Calculated properties

the gas-phase dissociative electron attachment e⁻ + WEtCl5 → WEtCl4 + Cl⁻ was studied in ωB97M-V//ωB97X-D3(BJ) (remark: not checked against measurements), where its thermochemical threshold energy at 0 K equals -1.83 eV.

gas-phase negative ion formation via e⁻ + TiCl₃I → TiCl₃ + I⁻ was studied in r²SCAN-D4//ωB97X-D3(BJ) (remark: not checked against measurements), where its thermochemical threshold energy at 0 K equals -0.31 eV.

electron-attachment-induced SH loss from gas-phase ZnH(SH) giving ZnH⁻ was studied in PBE0-D3(BJ)//ωB97X-D3(BJ) (remark: not checked against measurements), where its thermochemical threshold energy at 0 K equals 2.84 eV.

gas-phase negative ion formation via e⁻ + RuO₂Cl₂ → RuOCl₂ + O⁻ was studied in r²SCAN-D4//ωB97X-D3(BJ) (remark: not checked against measurements; a ground state's spin is unsure), where its thermochemical threshold energy at 0 K equals 2.75 eV.

Within B2GP-PLYP-D3(BJ)//ωB97X-D3(BJ), the gas-phase dissociative ionization e⁻ + InMe2(NCO) → InMe(NCO) + CH3⁺ + 2 e⁻ (remark: not checked against measurements) is found to have a thermochemical threshold energy at 0 K of 12.38 eV.

Within PBE0-D3(BJ)//ωB97X-D3(BJ), e + PtOBr → Br + PtO+ + 2e (dissociative ionization, gas phase) (remark: not checked against measurements; a ground state's spin is unsure) is found to have a thermochemical threshold energy at 0 K of 12.68 eV.

Within PBE0-D3(BJ)//ωB97X-D3(BJ), the electron-attachment-induced fragmentation of vapor-phase SnHI₂ into SnHI⁻ and neutral I (remark: not checked against measurements) is found to have a thermochemical threshold energy at 0 K of -0.12 eV.

the gas-phase dissociative electron attachment e⁻ + Ga(NMe2) → Ga⁻ + NMe2 was studied in ωB97M-V//ωB97X-D3(BJ) (remark: not checked against measurements; an atom's spin-orbit lowering may be too small), where its thermochemical threshold energy at 0 K equals 2.89 eV.

Within r²SCAN-D4//ωB97X-D3(BJ), the gas-phase dissociative electron attachment e⁻ + AlMe(NCO) → AlMe + NCO⁻ (remark: not checked against measurements) is found to have a thermochemical threshold energy at 0 K of 0.65 eV.

Within r²SCAN-D4//ωB97X-D3(BJ), the gas-phase DEA pathway from FSO₃H to the fragment anion OH⁻ and its neutral counterpart SO₂F (parent molecule: fluorosulfonic acid) (remark: not checked against measurements) is found to have a thermochemical threshold energy at 0 K of 2.04 eV.

Within r²SCAN-D4//ωB97X-D3(BJ), the gas-phase ion-pair process e⁻ + CF₃SH → CF₃⁺ + SH⁻ + e⁻ (parent molecule: trifluoromethanethiol) (remark: not checked against measurements) is found to have a thermochemical threshold energy at 0 K of 10.00 eV.

Within r²SCAN-D4//ωB97X-D3(BJ), the gas-phase ion-pair formation e⁻ + C2H3F → CH2=CF⁺ + H⁻ + e⁻ (parent molecule: fluoroethylene) (remark: not checked against measurements) is found to have a thermochemical threshold energy at 0 K of 12.73 eV.